DFT results

4H-SiC, doped with 10^16.7 cm⁻³ Al and 10^20 cm⁻³ Sn, grown at 2175 °C with anion share 0.5 and 10^−1 bar of hydrogen by VASP (PBEsol) (remark: hydrogen from H2 or its compound with the anion, whichever gives it the lower chemical potential) -> common logarithm of the number of holes per cubic centimeter 16.48, acceptor ionization energy EA 0.160 eV, thermodynamic supersaturation 1.37 eV
intermetallic YZrRh2 (space group Pm-3m, cubic) by r2SCAN+rVV10 -> volume 18.6 A^3/atom
intermetallic Ca2IrBe(11-20) surface (space group P-3m1, trigonal) by DFT (r2SCAN) -> WF 3.11 eV
WSe2 with 40% WS2, doped with 10^20.61 cm⁻³ Ta, grown at 1100 °C with anion share 0.6 by VASP (PBEsol with hybrid band edges) -> common logarithm of the number of holes per cubic centimeter 20.61, log10 of the solubility limit in cm⁻³ 20.75, thermodynamic supersaturation -0.0908 eV
Ba2LuTaO6 (barium lutetium tantalum oxide) (space group Fm-3m, cubic) by DFT (r2SCAN) -> ε∞ 4.35, lowest zone-centre optical mode frequency -7 cm-1, highest zone-centre vibrational frequency including the LO shift 825 cm-1
Pt2Ag4Au3 (space group P-3m1) by r2SCAN+rVV10 -> magnetic moment 0.00 μB per atom
4H-SiC (space group P63mc) by G₀W₀@r2SCAN -> quasi-particle gap from single-shot GW 3.47 eV; vs measured: band gap 3.23 eV (4H, approximate)
H3C–Si(μ-O)Si(O)–NH2 dimer unit by Quantum ESPRESSO (PBE, equivalent core) -> Si 2p core-level shift of the left atom 1.31 eV, Si 2p chemical shift for the right-hand atom 2.13 eV
cubic-phase GaN containing 10^15 magnesium atoms/cm³ and 10^19 indium atoms/cm³, grown in 10^0 bar of hydrogen at 860 °C (anion share 1) and subsequently heat-treated at 850 °C by HSE (33% exact exchange) (remark: hydrogen from H2 or its compound with the anion, whichever gives it the lower chemical potential) -> acceptor ionization energy EA 0.351 eV
YFe2B2 (yttrium iron boride) (space group I4/mmm, tetragonal) by DFT (r2SCAN) -> ΔEf -0.34 eV atom⁻¹
CsCaAs (cesium calcium arsenide) (space group P4/nmm, tetragonal) by r2SCAN+rVV10 -> ΔEf -1.08 eV atom⁻¹
Al in the Cu matrix at 650 °C by our DFT code (LDA) -> exchange barrier 0.594 eV, solute relaxation volume 2.97 Å³, impurity diffusion activation energy 2.18 eV, log10 of the impurity diffusion coefficient in cm² s⁻¹ -13.47